Computed values

formula; space group; theory; volume per atom [Å³/atom]
NaHf₂N₃; P-3m1; GGA-PBEsol; 12